First-principles data

[r2SCAN+rVV10] TlAg2ReBr8 (space group No. 10): antiferromagnetic transition temperature = 203 K, mean-field ordering temperature = 308 K, Curie–Weiss temperature = 64 K, width of the magnon spectrum = 119 meV
[r2SCAN+rVV10] Cs2Se2Br (space group C2/m): heat of formation = -1.23 eV per atom
[r2SCAN+rVV10] AlPS4 (space group I222): avg. Bader vol. (Al) = 5.2 Å³, avg. Bader vol. (P) = 10.5 Å³, avg. Bader vol. (S) = 32.7 Å³
[r2SCAN+U] CaMn2O4 (space group No. 70): heat of formation = -2.42 eV per atom
[r2SCAN+U] CsMoO(P2O7) (space group No. 14): mean Mo spin magnetic moment including the spin polarization it induces = 1 μ_B
[r2SCAN+U] TlPu2Cl6 (space group No. 12): abs(m_spin) on Pu (SOC) = 4.95 μ_B, net spin moment μS from a spin-orbit calculation = 10.71 μB per formula unit
[DFT-r2SCAN] Ca2Ni3Zn (space group No. 194): magnitude of the Ni quadrupole coupling constant = 12.6 MHz, highest Ni NQR frequency = 6.33 MHz, zz component of the Zn electric-field-gradient tensor in its principal axis system = -6.07 ×10²¹ V/m², ηQ(Zn) = 0.00, magnitude of the Zn quadrupole coupling constant = 17.9 MHz, highest Zn NQR frequency = 5.37 MHz
[r2SCAN+U] SrLaFe2O6 (space group No. 11): magnitude of the La quadrupole coupling constant = 36.1 MHz, highest La NQR frequency = 7.61 MHz
[DFT-r2SCAN] Fe3Ni3B2 (space group No. 4): mean net atomic charge of Fe from Bader analysis = 0.43 e, mean net atomic charge of Ni from Bader analysis = -0.05 e, mean net atomic charge of B from Bader analysis = -0.56 e
[r2SCAN+rVV10] VTc2O9 (space group Cmc21): magnetic moment per atom = 0.00 μ_B/atom
[DFT-r2SCAN] Pd12Au3Bi (space group No. 123): volume magnetization μ0M = 0.050 T, spin polarisation P(EF) = -16 %
[DFT-r2SCAN] FeCuZn3 (space group No. 11): magnetic moment per atom = 0.00 μ_B/atom
[r2SCAN+rVV10] Cs3GaTe3 (space group No. 12): DOS-weighted average of E − E_VBM over occupied Te 5s states = -9.77 eV, n(Te 5p) per atom summed over filled states = 4.9, DOS-weighted average of E − E_VBM over occupied Te 5p states = -0.97 eV
[DFT-r2SCAN] Sc2NiGa8 (space group P4/mmm) (remark: metallic, and in good metals electrons carry most of the heat): Pugh's ratio B/G = 1.98, vl = 4.88 km s⁻¹, shear sound velocity = 2.68 km s⁻¹, average sound velocity = 2.99 km s⁻¹, Debye temperature = 351 K, minimum lattice contribution to the thermal conductivity = 0.89 W/(m K)
[DFT-HSE06] Y4MnOSe6 (space group No. 186): computed band gap Eg = 2.77 eV
[DFT-r2SCAN] PbGa2O4 (space group No. 40): mean net atomic charge of Pb from Bader analysis = 1.41 e, mean net atomic charge of Ga from Bader analysis = 1.93 e, mean net atomic charge of O from Bader analysis = -1.32 e
[DFT-r2SCAN] La4Au3Al (space group No. 25): avg. Bader vol. (La) = 24.9 Å³, avg. Bader vol. (Au) = 32.4 Å³, avg. Bader vol. (Al) = 27.9 Å³
[r2SCAN+rVV10] MgCdTe2 (space group No. 31): effective mass of electrons = 0.17 m_0
[r2SCAN+rVV10] K2PuAl2Sb4 (space group No. 12): heat of formation = -0.55 eV per atom
[r2SCAN+rVV10] CmHBr2 (space group No. 194): average Bader volume of Cm = 18.4 Å³, avg. Bader vol. (H) = 7.2 Å³, avg. Bader vol. (Br) = 33.5 Å³
[DFT-r2SCAN] NbPdCu2 (space group No. 59): V/N = 13.9 Å³/atom
[DFT-r2SCAN] Au4Be3 (space group No. 139): n(Au 5d) per atom summed over filled states = 9.6, band center ε_5d − EF of occupied Au states = -5.35 eV
[DFT-r2SCAN] PdPtCuGa (space group Pmmm): bulk modulus B = 192 GPa
[DFT-HSE06] C8H10F3N3O3 (space group No. 2): computed minimum direct energy gap = 4.47 eV, bandgap calculated with spin–orbit coupling (SOC) = 4.46 eV
[DFT-r2SCAN] BaLa(BO3)2 (space group No. 148): free-carrier plasma frequency = 0.90 eV, √⟨v_F²⟩ = 0.85 ×10⁵ m/s, ρλ = 57.0 ×10⁻¹⁶ Ω m², lowest Drude plasma frequency = 0.64 eV, ħω_p (max) = 1.00 eV, figure of merit ρλ along the optimal transport axis = 47.5 ×10⁻¹⁶ Ω m²
[r2SCAN+rVV10] CaHgAl2Br8 (space group R-3): density of states effective mass for electrons = 6.1 m_0, effective density of states at the conduction band edge at 300 K = 3.8e+20 cm^-3, splitting between the lowest and second-lowest conduction bands = 0.01 eV, valence-band hole effective mass = 7.9 m_0, valence-band density-of-states effective mass = 14 m_0, effective density of states in the valence band at 300 K = 1.3e+21 cm^-3
[r2SCAN+rVV10] LiOH·H2O (space group No. 12): heat of formation = -1.39 eV per atom [expt.: formation enthalpy -790.5 kJ/mol for LiOH(H2O) (298 K)]
[DFT-r2SCAN] LiClO4·H2O (space group No. 15): heat of formation = -0.80 eV per atom [expt.: LiClO4(H2O)1 (phase not stated): formation enthalpy -166.6 kcal/mol (298 K)]
[DFT-HSE06] YSeS (space group No. 71): computed band gap Eg = 1.25 eV
[r2SCAN+U] Na3Ni3AsO8 (space group P-1): distance between the nearest arsenic and oxygen atoms = 1.82 Å, distance between the nearest nickel and oxygen atoms = 1.91 Å, distance between the nearest sodium and oxygen atoms = 2.27 Å
[DFT-r2SCAN] Sc2Rh3Sn (space group P-3m1): electronic density of states at the Fermi level N(EF) = 0.59 per eV per atom
[DFT-r2SCAN] PdAu6 (space group No. 166): Au–Au nearest-neighbor distance = 2.79 Å, distance between the nearest palladium and gold atoms = 2.80 Å